## MgAg4Ga3 [C2/m]
DFT-r2SCAN results
formation energy per atom: -0.01 eV/atom

## CsHoHgTe3 [Cmcm]
r²SCAN+rVV10 results
formation energy per atom: -1.18 eV/atom

## MgAuGa2 [Cmcm]
DFT-r2SCAN results
formation energy per atom: -0.32 eV/atom

## Mg2PdZn6 [C2/m]
DFT-r2SCAN results
formation energy per atom: -0.22 eV/atom

## Sr4Mg3Ir2 [C2/m]
DFT-r2SCAN results
formation energy per atom: -0.21 eV/atom

## Pd8PtGe2 [C2/m]
DFT-r2SCAN results
formation energy per atom: -0.30 eV/atom

## Cr2Se9 [C2/c]
r²SCAN+rVV10 results
formation energy per atom: -0.22 eV/atom

## Na2InAlF6 [R3]
DFT-r2SCAN results
formation energy per atom: -3.09 eV/atom

## Ag7Au3Al [P3m1]
DFT-r2SCAN results
formation energy per atom: -0.02 eV/atom

## RbTlB2Cl8 [P-3]
r²SCAN+rVV10 results
formation energy per atom: -1.40 eV/atom

## CrZr6I12 [R-3]
r²SCAN+rVV10 results
formation energy per atom: -0.99 eV/atom

## LaCu2GaSn [P4/nmm]
DFT-r2SCAN results
formation energy per atom: -0.51 eV/atom